Simulation summary

Task: estimate the DFT-r2SCAN result for GaSc₂ in P6₃/mmc.
Answer: L* (CIELAB colour) 74, a* value 2, CIE b* 6 and metric chroma C*ab 6

Task: estimate the DFT-r2SCAN result for B₇VY₃ in Cmcm.
Answer: formation energy from the elements -0.68 eV/atom

Task: estimate the r²SCAN+rVV10 result for BaCeAgTe2Se in Cmcm.
Answer: density of states effective mass for electrons 0.77 m₀, Nc at 300 K 1.7e+19 cm^-3, energy separation to the next conduction band of the same spin 0.13 eV, density-of-states mass md* for holes 29 m₀, effective density of states in the valence band at 300 K 3.9e+21 cm^-3 and separation of the two highest valence bands in the VBM spin channel 0.00 eV

Task: estimate the r²SCAN+U result for Ba₃FeNb₂O₉ in C2/m.
Answer: separation of the two highest valence bands in the VBM spin channel 1.22 eV

Task: estimate the r²SCAN+rVV10 result for KCdICl2 in Cmcm.
Answer: Vzz(I) -29.3 ×10²¹ V/m², iodine electric field gradient (EFG) asymmetry parameter 0.04, unsigned quadrupole coupling constant (QCC) of I 487 MHz, I NQR frequency ν_NQR (highest line) 146 MHz, Vzz(Cl) 12.4 ×10²¹ V/m² and chlorine electric field gradient (EFG) asymmetry parameter 0.04

Task: estimate the r²SCAN+U result for V2OF5 in P1.
Answer: volume magnetization μ0M 0.12 T

Q: What does DFT-r2SCAN give for RbGdF4 in P4/mmm?
A: The average Bader charge of Rb is 0.91 e, the average Bader charge of Gd is 2.37 e and the average Bader charge of F is -0.82 e.

Task: estimate the r²SCAN+rVV10 shifted to the HSE06 gap result for CdS in P4₂/mnm.
Answer: refractive index at 589 nm (E ⊥ c) 2.39 and index of refraction for c-polarized light (589 nm) 2.45
Experiment gives CdS (P63mc) a refractive index of 2.5 (at 589.3 nm, in the basal plane). Experiment gives CdS (hexagonal, P63mc) a refractive index of 2.529 (at 589 nm, along c, 298 K).

Task: estimate the r²SCAN+rVV10 result for BiCl₆NaSn in P3̄1c.
Answer: Vzz(Na) 0.04 ×10²¹ V/m², sodium electric field gradient (EFG) asymmetry parameter 0.00, unsigned quadrupole coupling constant (QCC) of Na 0.102 MHz, Na NQR frequency ν_NQR (highest line) 0.051 MHz, Vzz(Bi) 3.66 ×10²¹ V/m² and bismuth electric field gradient (EFG) asymmetry parameter 0.00

Task: estimate the r²SCAN+rVV10 result for CdCs₂HP in P2₁/m.
Answer: average Bader charge of Cs 0.73 e, average Bader charge of Cd 0.38 e, average Bader charge of P -1.29 e and average Bader charge of H -0.55 e

Task: estimate the DFT-r2SCAN result for CHfSnTi in P6₃mc.
Answer: real part of the dielectric function at 633 nm 5.4 and imaginary part of the dielectric function at 633 nm 18

Task: estimate the r²SCAN shifted to the HSE06 gap result for F₇SiYb in P2₁.
Answer: n∞ 1.40, high-frequency relative permittivity 1.95, index of refraction at 589 nm 1.40, Δn (long-wavelength limit) 0.014, birefringence (λ = 589 nm) 0.015 and Abbe number (νd) 160

Task: estimate the DFT-HSE06 result for NiSi₆₄ in R3̄m.
Answer: bandgap calculated with spin–orbit coupling (SOC) 0.89 eV

Task: estimate the r²SCAN+U result for MnNa₄Ni₃O₈ in C2/m.
Answer: electron effective mass m* 3.10 m₀

Q: What does DFT-r2SCAN give for Cr₃InMn₂Se₈ in R3̄m?
A: The ∂Eg/∂p is -31.1 meV/GPa, the theoretical volume deformation potential of the band gap aV is 2.19 eV, the theoretical direct band gap deformation potential ∂Eg,dir/∂ln V is -1.19 eV, the relative change in magnetic moment per unit volumetric strain, (dM/M)/(dV/V) is 0.28 and the incompressibility K is 70.2 GPa.

Q: What does DFT-r2SCAN give for Ba₄O₁₂Re₂Rh in R3m?
A: The maximum ρλ over the transport axes is 346 ×10⁻¹⁶ Ω m² and the transport spin polarization Pt is 100 %.

Task: estimate the r²SCAN+U+rVV10 result for AgCl₆CrK in C2.
Answer: separation of the two highest valence bands in the VBM spin channel 0.01 eV

Task: estimate the r²SCAN+U result for MnNa₂O₄Zn in P2/m.
Answer: Vzz(Zn) 6.77 ×10²¹ V/m², zinc electric field gradient (EFG) asymmetry parameter 0.08, unsigned quadrupole coupling constant (QCC) of Zn 20.0 MHz, Zn NQR frequency ν_NQR (highest line) 5.98 MHz, Vzz(Mn) -5.52 ×10²¹ V/m² and manganese electric field gradient (EFG) asymmetry parameter 0.40

Q: What does r²SCAN+rVV10 give for BrClPdTe in P1̄?
A: The me* (23° from [11̄0]) is 0.37 m₀, the me* (15° from [111]) is 0.89 m₀ and the me* (18° from [111̄]) is 1.1 m₀.

Task: estimate the r²SCAN+rVV10 result for K₂LaTe₄Y in P2/m.
Answer: average Bader volume of K 22.4 Å3, average Bader volume of La 23.5 Å3, average Bader volume of Y 16.9 Å3 and average Bader volume of Te 52.1 Å3

Q: What does r²SCAN shifted to the HSE06 gap give for BaCr₂O₈Rb₂ in R3̄m?
A: The refractive index at 589 nm (E ⊥ c) is 1.98 and the index of refraction for c-polarized light (589 nm) is 1.97.

Task: estimate the DFT-r2SCAN result for Cu₃Ge₄PtY₂ in P4̄m2.
Answer: per-atom electron population of the occupied Y(4d) states 2.1, centroid of the occupied Y 4d PDOS (EF = 0) -2.79 eV, per-atom electron population of the occupied Pt(5d) states 9.0, centroid of the occupied Pt 5d PDOS (EF = 0) -3.95 eV, per-atom electron population of the occupied Cu(3d) states 9.7 and centroid of the occupied Cu 3d PDOS (EF = 0) -3.76 eV

Task: estimate the DFT-r2SCAN result for Ba₂Bi₂KO₇ in I4mm.
Answer: L* (CIELAB colour) 40, a* value 25, CIE b* -4 and metric chroma C*ab 26

Task: estimate the DFT-r2SCAN result for AlNi₉Sb₂ in P4/mmm.
Answer: formation energy from the elements -0.21 eV/atom